DFT results

Calculations on p-type conduction in YMgCuP₂ [#156] with r2SCAN + SOC (remark: The undoped crystal's own electrons and holes change the coefficient by 10 μV/K or more up to 10¹⁹ per cm³ at 600 K and up to 10¹⁹ at 900 K, and the second set's often at heavier doping and lower temperature too. Those values hang on the gap, and on giving electrons and holes the same relaxation time. r2SCAN usually makes a gap too narrow. HSE06 gives these bands a gap of 0.77 eV) yield a Seebeck coefficient (1e+18 cm⁻³ doping, 600 K) of 169 uV/K, a Seebeck coefficient (1e+19 cm⁻³ doping, 600 K) of 317 uV/K, a Seebeck coefficient (1e+20 cm⁻³ doping, 600 K) of 155 uV/K and a Seebeck coefficient (1e+21 cm⁻³ doping, 600 K) of 53 uV/K. With r²SCAN, we obtain for Cs₂KCuF₆ [#225] (for T = 300 K) a median mean free path of heat carriers of 16 nm, a thermal-conductivity-weighted median phonon group velocity of 1.9 km s⁻¹ and a median phonon scattering time for heat-carrying modes of 7.6 ps. With r2SCAN + SOC, we obtain for free carriers (electrons) in tin monoxide [#31] a Seebeck coefficient (1e+18 cm⁻³ doping, 600 K) of -500 uV/K, a Seebeck coefficient (1e+19 cm⁻³ doping, 600 K) of -307 uV/K, a Seebeck coefficient (1e+20 cm⁻³ doping, 600 K) of -153 uV/K and a Seebeck coefficient (1e+21 cm⁻³ doping, 600 K) of -75 uV/K. With HSE06 + SOC, we obtain for p-type conduction in Ag₆Te₂Se [#12] a maximum PF/τ at room temperature of 4.8 ×10¹⁰ W/(m K² s), a maximum PF/τ at 600 K of 16 ×10¹⁰ W/(m K² s) and a maximum PF/τ at 900 K of 35 ×10¹⁰ W/(m K² s). Calculations on WSe2 [P-6m2] with r²SCAN yield a NLO coefficient d_powder of 11.1 pm/V, a largest second-harmonic generation d coefficient for all-parallel polarisations of 16.1 pm/V and a nonlinear optical Miller delta δM of 0.014 pm/V. With r²SCAN, we obtain for bismuth scandate [#62] a cV(298 K) of 0.343 kJ/(kg K). Calculations on p-type conduction in MgHg₄Te₅ [#119] with HSE06 + SOC yield a Seebeck coefficient (1e+18 cm⁻³ doping, 300 K) of 428 uV/K, a Seebeck coefficient (1e+19 cm⁻³ doping, 300 K) of 245 uV/K, a Seebeck coefficient (1e+20 cm⁻³ doping, 300 K) of 91 uV/K and a Seebeck coefficient (1e+21 cm⁻³ doping, 300 K) of 25 uV/K. Calculations on AuAl [#62] with r²SCAN yield a computed band-gap energy of 0.00 eV. As measured, AuAl (monoclinic B31, P21/m) has a band gap of 0 eV (metallic, no gap). Calculations on patrónite (vanadium tetrasulfide) with r2SCAN+rVV10 yield an avg. on-site spring constant k of V of 291 N/m and an avg. on-site spring constant k of S of 179 N/m. Calculations on free carriers (electrons) in cuprous oxide [#224] with HSE06 + SOC yield a maximum PF/τ at room temperature of 3.9 ×10¹⁰ W/(m K² s), a maximum PF/τ at 600 K of 11 ×10¹⁰ W/(m K² s) and a maximum PF/τ at 900 K of 26 ×10¹⁰ W/(m K² s). Calculations on gold oxychloride [#148] (for T = 600 K) with r²SCAN yield a lattice thermal conductivity of 1.7 W/mK, an isotopically pure κph of 1.7 W/mK, a κph with boundary scattering for 100 nm grains of 1.2 W/mK, a thermal diffusivity due to phonons of 0.85 mm²/s, a constant-volume volumetric heat capacity ρc_v of 2.02 MJ/(m³ K) and a heat-capacity-weighted relative anharmonic linewidth (% of phonon frequency) of 2.7. Calculations on Zn₂Ni₁₁O₁₃ [#71] with r2SCAN+U and HSE06 yield a high-frequency dielectric constant of 4.98, a lattice contribution to the static dielectric constant of 7.97, an index of refraction (n) of 2.23, a birefringence Δn of 0.009, a below-bandgap Fresnel reflectance of 0.145 and an electronic dipole polarizability of 32.7 Å³ per formula unit.